TaNb5V2C4 (Pm), neutral vacancy on the vanadium sublattice (site 1 of 2), 24-atom supercell, referenced to the pure elements | DFT-PBEsol | formation energy 4.6 eV
PtAl3 (Cmcm), neutral vacancy on the aluminum sublattice (12-fold site), 32-atom host supercell, Al-rich regime | hybrid DFT (HSE06) (remark: doubtful: it includes the strain energy of another functional's geometry) | formation energy 1.6 eV
Ba2In5Ga3 (P-4m2), neutral interstitial gallium, 30-atom supercell, referenced to the pure elements | DFT-PBEsol | formation energy 1.6 eV
Au3InSbBi (P2_1/m), neutral vacancy on the bismuth sublattice, 24-atom supercell, referenced to the pure elements | DFT-PBEsol | formation energy 0.5 eV
LiIrBi2O6 (R3), neutral interstitial oxygen, 30-atom supercell, referenced to the pure elements | DFT-PBEsol | formation energy 0.9 eV
InAl2B2As5 (P1), neutral vacancy on the boron sublattice (site 2 of 2), 30-atom supercell, referenced to the pure elements | DFT (r2SCAN) | formation energy 0.8 eV
GeSb2S4 (R3m), neutral vacancy on the sulfur sublattice (site 1 of 4), 28-atom supercell, referenced to the pure elements | PET-OMAD-S (machine-learned potential) (remark: doubtful: it includes the strain energy of another functional's geometry) | formation energy 1.7 eV
TaNb7N4 (P3m1), neutral vacancy on the nitrogen sublattice (site 1 of 4), 48-atom supercell, referenced to the pure elements | hybrid DFT (HSE06) (remark: doubtful: it includes the strain energy of another functional's geometry) | formation energy 3.3 eV
K2TlSbCl6 (R3), neutral interstitial chlorine, 30-atom supercell, referenced to the pure elements | DFT-PBEsol | formation energy 0.0 eV
CdSn3Se4 (R-3m), neutral tin on the selenium site (next to 6 Sn), 32-atom supercell, referenced to the pure elements | DFT (LDA) (remark: doubtful: it includes the strain energy of another functional's geometry) | formation energy 1.8 eV
HfInSe2 (R3m), neutral Se vacancy (site 1 of 2), 28-atom cell, from the pure elements | AM05 (remark: doubtful: it includes the strain energy of another functional's geometry) | formation energy 3.6 eV
Ge3Si8C (Cm), neutral vacancy on the germanium sublattice (next to 1 C), 36-atom supercell, referenced to the pure elements | hybrid DFT (HSE06) (remark: doubtful: it includes the strain energy of another functional's geometry) | formation energy 1.5 eV
KAgCdS2 (P2/c), neutral S interstitial, 30-atom cell, from the pure elements | r²SCAN+SOC (remark: doubtful: it includes the strain energy of another functional's geometry) | formation energy 0.5 eV
Ti3InS6 (P-3m1), neutral vacancy on the sulfur sublattice (site 2 of 3), 30-atom supercell, referenced to the pure elements | DFT (r2SCAN) (remark: doubtful: it includes the strain energy of another functional's geometry) | formation energy 2.3 eV
Cs3MnH5 (I4/mcm), neutral lithium interstitial defect, 36-atom supercell, referenced to the pure elements | DFT (r2SCAN) | formation energy 0.7 eV
Y3NiAl3 (P-1), neutral interstitial nickel, 28-atom supercell, referenced to the pure elements | DFT (r2SCAN) | formation energy 0.2 eV
CuIn4 (C2/m), neutral vacancy on the copper sublattice, 30-atom host supercell, In-rich regime | hybrid DFT (HSE06) (remark: doubtful: it includes the strain energy of another functional's geometry) | formation energy 0.6 eV
Ta3W2Fe (P4/mmm), neutral vacancy on the iron sublattice, 24-atom supercell, referenced to the pure elements | MS-B86bl (remark: doubtful: it includes the strain energy of another functional's geometry) | formation energy 2.5 eV
HfPtCuIn (F-43m), neutral boron interstitial defect, 32-atom supercell, referenced to the pure elements | hybrid DFT (HSE06) (remark: doubtful: it includes the strain energy of another functional's geometry) | formation energy 2.4 eV
ScTl2BiS4 (P2/m), neutral H interstitial, 32-atom cell, from the pure elements | DFT (r2SCAN) | formation energy 1.7 eV
NiCr2TiO6 (R3), neutral vacancy on the oxygen sublattice (site 2 of 2), 40-atom supercell, referenced to the pure elements | DFT-PBEsol (remark: doubtful: the run may have ended in a false, metastable or unconverged electronic or spin state) | formation energy 4.8 eV
Ti3C2O (C2/m), neutral Ti vacancy (site 1 of 2), 36-atom cell, from the pure elements | BEEF-vdW (remark: doubtful: it includes the strain energy of another functional's geometry) | formation energy 4.4 eV
FeBiO4 (I41md), neutral Bi-on-Fe antisite, 36-atom cell, from the pure elements | DFT (r2SCAN) (remark: doubtful: the cells may be in different spin or electronic states, so their differences needn't come from the stated change) | formation energy 1.3 eV
Hf2TaC2N (P3m1), neutral nitrogen on the carbon site (next to 3 Hf and 3 Ta), 54-atom supercell, referenced to the pure elements | hybrid DFT (HSE06) (remark: doubtful: it includes the strain energy of another functional's geometry) | formation energy -1.0 eV